{"formula": "Ta2W2Mo", "sg": "Cm", "case": "(010) surface, 9.0 Å film", "xc": "EAM (force field)", "E_surf [J m⁻²]": 2.28}
{"formula": "HfWO4 (010)", "sg": "Cmmm", "case": "13.9 Å thick film", "xc": "DFT-r2SCAN", "remark": "doubtful: it includes the strain energy of another functional's geometry", "E_surf [J m⁻²]": 1.03}
{"formula": "trigonal barium silicide (11-20)", "case": "6.1 Å thick film", "xc": "DFT-r2SCAN", "remark": "doubtful: it includes the strain energy of another functional's geometry", "E_surf [J m⁻²]": 0.58}
{"formula": "Cu2HfP2 (0001)", "sg": "P-3m1", "case": "6.1 Å thick film", "xc": "DFT-PBEsol", "E_surf [J m⁻²]": 0.79}
{"formula": "AuSbTe2", "sg": "R3m", "case": "(11-20) surface, 6.2 Å film", "xc": "DFT-PBE", "E_surf [J m⁻²]": 0.26}
{"formula": "RuNi (100)", "sg": "C2/m", "case": "4.2 Å thick film", "xc": "DFT-PBEsol", "remark": "doubtful: it includes the strain energy of another functional's geometry", "E_surf [J m⁻²]": 2.69}
{"formula": "B32 NaIn (001)", "case": "5.6 Å thick film", "xc": "PET-OMAD-S (machine-learned potential)", "E_surf [J m⁻²]": 0.46}
{"formula": "HfZrTiN3", "sg": "Imm2", "case": "(010) surface, 6.7 Å film", "xc": "r2SCAN+SOC", "remark": "doubtful: it includes the strain energy of another functional's geometry", "E_surf [J m⁻²]": 1.55}
{"formula": "BeF2", "sg": "P6222", "case": "(10-11) surface, 6.6 Å film", "xc": "PBE+D3(BJ)", "remark": "doubtful: it includes the strain energy of another functional's geometry", "E_surf [J m⁻²]": 0.64}
{"formula": "TaWMo3", "sg": "Cm", "case": "(010) surface, 6.7 Å film", "xc": "PET-OMat-S (machine-learned potential)", "E_surf [J m⁻²]": 2.89}
{"formula": "ordered TaAs0.5P0.5 (100)", "sg": "Imm2", "case": "6.8 Å thick film", "xc": "DFT-PBE", "E_surf [J m⁻²]": 2.34}
{"formula": "HfZrSi2", "sg": "P21/m", "case": "(010) surface, 7.6 Å film", "xc": "DFT-PBE", "E_surf [J m⁻²]": 1.82}
{"formula": "TaMo (010)", "sg": "Cmmm", "case": "9.3 Å thick film", "xc": "DFT-PBE", "E_surf [J m⁻²]": 2.51}
{"formula": "Rb2PtC2 (11-20)", "sg": "P-3m1", "case": "8.2 Å thick film", "xc": "DFT-PBE", "E_surf [J m⁻²]": 0.34}
{"formula": "Al2GeSiO7 (010)", "sg": "Cm", "case": "3.9 Å thick film", "xc": "MACE-MPA-0 (machine-learned potential)", "E_surf [J m⁻²]": 2.13}
{"formula": "TiMo (100)", "sg": "Cmmm", "case": "6.3 Å thick film", "xc": "DFT-r2SCAN", "remark": "doubtful: it includes the strain energy of another functional's geometry", "E_surf [J m⁻²]": 2.69}